Compound & Space group & System & Theory & Remark & Result \\
\hline
Ta3Sb & Pm-3n & r2SCAN structure & LAK + Boltzmann transport with a constant relaxation time & the same calculation in r2SCAN missed its lab check on Hall coefficients for a constant mean free path & ordinary weak-field Hall coefficient at 295 K (negative if electron-like) 2.78 ×10⁻¹⁰ m³/C \\
AlB2-type VB2 & P6/mmm & - & r2SCAN + Boltzmann transport with electron-phonon scattering & this method missed its lab check on Hall coefficients for a constant mean free path & ordinary weak-field Hall coefficient at 295 K (negative if electron-like) (field along a) -0.137 ×10⁻¹⁰ m³/C; ordinary weak-field Hall coefficient at 295 K (negative if electron-like) (field along c) -0.556 ×10⁻¹⁰ m³/C; ordinary weak-field Hall coefficient at 295 K (negative if electron-like) (averaged over directions) -0.276 ×10⁻¹⁰ m³/C; phonon-limited Hall mobility at 295 K (from the means over directions) 3.5 cm²/(V s) \\
ZrRhGe & No. 62 & r2SCAN cell and atomic positions, with c > a > b & r2SCAN + Boltzmann transport with a constant mean free path & this method missed its lab check; the bands' parts of the mean Hall coefficient nearly cancel, so unequal scattering could change even its sign & ordinary weak-field Hall coefficient at 295 K (negative if electron-like) (field along a) -1.24 ×10⁻¹⁰ m³/C; ordinary weak-field Hall coefficient at 295 K (negative if electron-like) (field along b) 1.93 ×10⁻¹⁰ m³/C; ordinary weak-field Hall coefficient at 295 K (negative if electron-like) (field along c) 1.70 ×10⁻¹⁰ m³/C; ordinary weak-field Hall coefficient at 295 K (negative if electron-like) (averaged over directions) 0.797 ×10⁻¹⁰ m³/C \\
NaTl-type LiCd & Fd-3m & - & RPBE + Boltzmann transport with electron-phonon scattering & the same calculation in r2SCAN missed its lab check on Hall coefficients for a constant mean free path & ordinary weak-field Hall coefficient at 295 K (negative if electron-like) 1.54 ×10⁻¹⁰ m³/C; phonon-limited Hall mobility at 295 K 14 cm²/(V s) \\
CuAl2-type AgIn$_{2}$ & - & r2SCAN-relaxed structure & PBEsol + Boltzmann transport with a constant mean free path & the same calculation in r2SCAN missed its lab check; the mean Hall coefficient's sign depends on the scattering that is assumed & ordinary weak-field Hall coefficient at 295 K (negative if electron-like) (field along a) 0.606 ×10⁻¹⁰ m³/C; ordinary weak-field Hall coefficient at 295 K (negative if electron-like) (field along c) -0.604 ×10⁻¹⁰ m³/C; ordinary weak-field Hall coefficient at 295 K (negative if electron-like) (averaged over directions) 0.203 ×10⁻¹⁰ m³/C \\
hexagonal palladium monotelluride & - & - & RPBE + Boltzmann transport with electron-phonon scattering & the same calculation in r2SCAN missed its lab check on Hall coefficients for a constant mean free path; may not be converged & ordinary weak-field Hall coefficient at 295 K (negative if electron-like) (field along a) 1.29 ×10⁻¹⁰ m³/C; ordinary weak-field Hall coefficient at 295 K (negative if electron-like) (field along c) -1.31 ×10⁻¹⁰ m³/C; ordinary weak-field Hall coefficient at 295 K (negative if electron-like) (averaged over directions) 0.424 ×10⁻¹⁰ m³/C; phonon-limited Hall mobility at 295 K (from the means over directions) 1.4 cm²/(V s) \\
Hf$_{3}$Ge$_{2}$ & No. 127 & r2SCAN-relaxed structure & r2SCAN + Boltzmann transport with a constant mean free path & this method missed its lab check; a component's sign depends on the scattering that is assumed & ordinary weak-field Hall coefficient at 295 K (negative if electron-like) (field along a) 1.14 ×10⁻¹⁰ m³/C; ordinary weak-field Hall coefficient at 295 K (negative if electron-like) (field along c) 2.72 ×10⁻¹⁰ m³/C; ordinary weak-field Hall coefficient at 295 K (negative if electron-like) (averaged over directions) 1.67 ×10⁻¹⁰ m³/C \\
eta-Nb$_{3}$Ni$_{2}$Si & - & r2SCAN-relaxed structure & r2SCAN + spin-orbit coupling + Boltzmann transport with a constant mean free path & the same calculation in r2SCAN missed its lab check; may not be converged & ordinary weak-field Hall coefficient at 295 K (negative if electron-like) -6.47 ×10⁻¹⁰ m³/C \\